Calculated properties

When CsLaNF [R3m] (+3% uniaxial strain along [11-20]) is calculated with HSE06@PBE, the computed VBM–CBM gap is 2.38 eV.